Simulation summary

| Formula | Space group | System | Method | Remark | Result | experiment |
|---|---|---|---|---|---|---|
| Ge5Te4S | Imm2 | hole transport | HSE06+SOC | - | Seebeck coefficient at 600 K (doping 1e+18 per cm³) 430 μV/K; Seebeck coefficient at 600 K (doping 1e+19 per cm³) 296 μV/K; Seebeck coefficient at 600 K (doping 1e+20 per cm³) 156 μV/K; Seebeck coefficient at 600 K (doping 1e+21 per cm³) 67 μV/K | - |
| Y2Ni2Ga | Immm | - | r2SCAN | - | resistivity rise at 300 K 0.35 % per K; resistivity at 77 K 5.3 μΩ cm; resistivity of 8nm wire along best of three axes at 300 K 24 μΩ cm; current weighted mean free path at 300 K 5.0 nm; Drude lifetime at 300 K 10 fs; electronic thermal conductivity by Wiedemann Franz at 300 K 24 W/(m K) | - |
| Gd5Ru2O12 | C2/m | 300 K | r2SCAN | - | frequency below which heat is carried (50%) 57 cm-1; frequency below which heat is carried (90%) 203 cm-1 | - |
| BaS2 | C2/c | 300 K | r²SCAN+rVV10 | - | cubic forces at classical thermal displacements percent of harmonic 24; four phonon percent of heat carrying phonons scattering 10; tunnelling percent of conductivity 3 | - |
| ScAlCO | R-3m | 600 K | r2SCAN | - | frequency below which heat is carried in 100 nm grains (50%) 151 cm-1; frequency below which heat is carried in 100 nm grains (90%) 386 cm-1 | - |
| GaAl2(PO4)3 | C2 | - | r2SCAN | - | strongest Raman line 225 cm-1; strongest Raman line percent of area 17; strongest Raman line efficiency 19 ×10⁻⁹ per cm per sr; total Raman efficiency 110 ×10⁻⁹ per cm per sr; mean electronic permittivity 2.41 | - |
| Mg2TeSe | R3m | - | r²SCAN and r²SCAN+rVV10 | signs depend on the cell's orientation | ions' part of the Pockels coefficient (r13) -0.12 pm/V; ions' part of the Pockels coefficient (r22) -0.44 pm/V; ions' part of the Pockels coefficient (r51) -0.30 pm/V; ions' part of the Pockels coefficient (r33) 1.00 pm/V | - |
| BaAu2O4 | I4_1/a | - | r²SCAN+SOC | The holes are so heavy that they may hop rather than move in bands, which the calculation assumes | undoped Seebeck coefficient (a, 900 K) 176 μV/K; undoped Seebeck coefficient (c, 900 K) 110 μV/K | - |
| AuPS2 | Pm | 600 K | r²SCAN+rVV10 | - | lattice thermal conductivity within one 100 nm grain (a) 3.6 W/(m K); lattice thermal conductivity within one 100 nm grain (b) 7.1 W/(m K); lattice thermal conductivity within one 100 nm grain (c) 0.94 W/(m K) | - |
| ScSeS | P-1 | - | r²SCAN+SOC | - | undoped Seebeck coefficient (best conducting, 900 K) -88 μV/K; undoped Seebeck coefficient (second, 900 K) 723 μV/K; undoped Seebeck coefficient (third, 900 K) 128 μV/K | - |
| Al2Te2Se | Imm2 | - | r²SCAN+rVV10 and r²SCAN | - | mean longitudinal polar phonon 33 meV | - |
| Cr2S3 | P2_1/m | 300 K | r2SCAN | - | median speed (heat carriers along the best direction) 2.5 km/s; median lifetime (heat carriers along the best direction) 14 ps | - |
| CuZnF4 | C2/c | - | r2SCAN | - | rms displacement along one axis at 0 K (Cu) 0.045 Å; rms displacement along one axis at 0 K (Zn) 0.044 Å; rms displacement along one axis at 0 K (F) 0.064 Å | - |
| tetragonal WSi2 | I4/mmm | - | PBEsol+SOC | - | plasma energy 2.7 eV; root mean square Fermi speed 0.71 ×10⁶ m/s; states of both spins at Fermi level 0.07 per eV per atom; electron phonon coupling lambda 0.08; transport electron phonon coupling 0.08; phonon energy below which half of the transport coupling lies 24 meV | plasma energy = 1.8 eV (along c, optical) |
| ZnIrAsO6 | P-31c | - | r2SCAN | - | mean phonon frequency 387 cm-1; Debye temperature of the mean phonon frequency 743 K; widest phonon gap 35 cm-1; zero point energy 72.0 meV/atom; isochoric specific heat at 298 K 0.384 J/(g K) | - |
| CdZnSi2As4 | I-4 | at 600 K | r2SCAN | - | lattice thermal conductivity 4.9 W/(m K); isotopically pure lattice thermal conductivity 5.0 W/(m K); lattice thermal conductivity in 100 nm grains 2.6 W/(m K); lattice thermal diffusivity 2.8 mm²/s; isochoric heat capacity 1.78 MJ/(m³ K); heat capacity weighted anharmonic linewidth percent of frequency 1.6 | - |